Calculations on rutile-type ZrO2 in P42/mnm with rigid-ion Morse (force field) yield an energy relative to the fluorite structure of -84.21 meV/atom.